We ran HSE06 on a near-interface O vacancy with 2 N substituted for 2 O beside it, for amorphous HfO2 on amorphous InGaZn4O7 (a-InGaZn4O7 side of interface 1, d = 0.6 Å) (remark: one site in one model) and found that its M_tot (spin) for charge state +1 is 1 Bohr magnetons and its maximum on-site spin moment from Hirshfeld partitioning, on N, charge state +1 is 0.78 Bohr magnetons. When an O vacancy near the interfaces of HfO2 over SiO2 on Si(001) (0.1 Å into the amorphous HfO2 from interface 2, the first interface of SiO2 with HfO2, at a site bonded to 2 Hf + 1 Si) is calculated with HSE06 (remark: one site in one model; the defect moves or rebonds away from this site), the M_tot (spin) for charge state +1 is 1 Bohr magnetons, the closest Si···Hf approach across the vacancy at charge state +1 is 3.37 Å and the maximum on-site spin moment from Hirshfeld partitioning, on Hf, charge state +1 is 0.40 Bohr magnetons. We ran HSE06 on N substituting for O together with added H near the amorphous SiO2/amorphous InGaZnO4 interface (structural model 2) (a-SiO2 side of interface 1, d = 1.8 Å) (remark: one site in one model; the passivant doesn't stay bonded at the defect) and found that its M_tot (spin) for charge state +1 is 1 Bohr magnetons and its maximum on-site spin moment from Hirshfeld partitioning, on N, charge state +1 is 0.76 Bohr magnetons. We ran HSE06 on a Ge dangling bond backed by two Si and one Ge near the interface of SiO2 on relaxed Si0.5Ge0.5(001) (0.5 Å deep in Si0.5Ge0.5, measured from interface 2) (remark: one site in one model) and found that its M_tot (spin) for charge state -1 is 0.00 Bohr magnetons, its shortest interatomic distance from the Ge atom to a bonded neighbour, Si, charge state -1 is 2.394 Å and its IAO charge on the germanium atom (q = -1) is -0.30 e. When a Si DB with three Si nearest neighbours near the interface of Si(001)/SiO2/Al2O3 (depth 0.5 Å in the Si, upper (001) face against SiO2, interface 1) is calculated with HSE06 (remark: one site in one model), the M_tot (spin) for charge state +1 is 0.00 Bohr magnetons, the closest-neighbor bond length of the Si atom, to another Si, charge state +1 is 2.302 Å and the IAO charge on the silicon atom (q = +1) is 0.21 e. When interstitial hydrogen near the interfaces of SiO2 on the polar basal faces of 4H-SiC (7.0 Å into the 4H-SiC from interface 2, the C face, (000-1), of 4H-SiC against SiO2, bonded to 1 C + 1 Si at charge +1, bonded to 4 Si at charge -1) is calculated with HSE06 (remark: one site in one model), the M_tot (spin) for charge state -1 is 0.00 Bohr magnetons, the shortest interatomic distance from the H atom to a bonded neighbour, Si, charge state -1 is 1.788 Å and the IAO charge on the hydrogen atom (q = -1) is -0.31 e. We ran HSE06 on a Si vacancy with added 2 H near the interface of SiO2 on Si(001) (model 3) (3.4 Å into the Si from interface 1) (remark: one site in one model) and found that its M_tot (spin) for charge state 0 is 0.00 Bohr magnetons. We ran HSE06 on WS2 (2H, freestanding monolayer, 2% biaxial tension) with W in place of one S atom (remark: such sites, shapes and spins missed their lab check) and found that its N_↑ − N_↓ (q = +1) is 1 Bohr magnetons, its N_↑ − N_↓ (q = 0) is 2 Bohr magnetons and its N_↑ − N_↓ (q = -1) is 3 Bohr magnetons. When Y-for-N substitution in a suspended h-BN monolayer is calculated with HSE06 (remark: the same atoms are lower as another defect; such sites, shapes and spins missed their lab check), the N_↑ − N_↓ (q = +2) is 0.0 Bohr magnetons, the d(Y–B) to the nearest neighbour at q = +2 is 2.26 Å, the net atomic charge of Y from Bader analysis, charge state +2 is 1.69 e, the N_↑ − N_↓ (q = +1) is 1 Bohr magnetons, the d(Y–B) to the nearest neighbour at q = +1 is 2.31 Å and the net atomic charge of Y from Bader analysis, charge state +1 is 1.59 e. When V_Ga decorated with H near the a-Al2O3/a-InGa3Zn2O8 interface (a-InGa3Zn2O8 side of interface 1, d = 2.2 Å) is calculated with HSE06 (remark: one site in one model; the defect moves or rebonds away from this site), the M_tot (spin) for charge state -2 is 0.00 Bohr magnetons, the shortest interatomic distance from the H atom to a bonded neighbour, O, charge state -2 is 0.965 Å and the IAO charge on the hydrogen atom (q = -2) is 0.41 e. When WSe2 (2H, freestanding monolayer, 4% biaxial tension) with N in place of one Se atom is calculated with HSE06 (remark: such sites, shapes and spins missed their lab check), the N_↑ − N_↓ (q = -1) is 0.0 Bohr magnetons, the d(N–W) to the nearest neighbour at q = -1 is 2.02 Å and the net atomic charge of N from Bader analysis, charge state -1 is -1.34 e. When As substitutional at the S site of freestanding single-layer 1T-ZrS2 is calculated with HSE06 (remark: such sites, shapes and spins missed their lab check), the N_↑ − N_↓ (q = +2) is 1 Bohr magnetons, the d(As–S) to the nearest neighbour at q = +2 is 2.27 Å, the net atomic charge of As from Bader analysis, charge state +2 is 0.01 e, the N_↑ − N_↓ (q = +1) is 0.0 Bohr magnetons, the d(As–S) to the nearest neighbour at q = +1 is 2.29 Å and the net atomic charge of As from Bader analysis, charge state +1 is -0.48 e. We ran HSE06 on a Si vacancy with added 3 H near the interface of HfO2/SiO2 on Si0.75Ge0.25(001) strained to Si (d = 3.1 Å into Si0.75Ge0.25, measured from interface 1 (SiO2 on the upper (001) face of Si0.75Ge0.25)) (remark: one site in one model) and found that its M_tot (spin) for charge state -1 is 0.00 Bohr magnetons. When an O vacancy near the interface of amorphous Al2O3 on amorphous InGaZnO4 (2.0 Å into the amorphous Al2O3 from interface 2, at a site bonded to 2 Al) is calculated with HSE06 (remark: one site in one model), the M_tot (spin) for charge state +1 is 1 Bohr magnetons, the closest Al–Al distance across the vacancy at charge +1 is 3.39 Å and the maximum on-site spin moment from Hirshfeld partitioning, on Al, charge state +1 is 0.36 Bohr magnetons. We ran HSE06 on an O vacancy near the interface of m-ZrO2(001) on a-SiO2 (0.6 Å from interface 1 in a-SiO2, coordinated by 1 Si and 1 Zr) (remark: one site in one model) and found that its M_tot (spin) for charge state 0 is 0.00 Bohr magnetons and its closest Si···Zr approach across the vacancy at charge state 0 is 2.80 Å. When an O vacancy with added SH near the interface of amorphous HfO2 on amorphous In2O3 (0.6 Å into the amorphous In2O3 from interface 1) is calculated with HSE06 (remark: one site in one model; the passivant doesn't stay bonded at the defect), the M_tot (spin) for charge state +2 is 1 Bohr magnetons and the maximum on-site spin moment from Hirshfeld partitioning, on S, charge state +2 is 0.64 Bohr magnetons.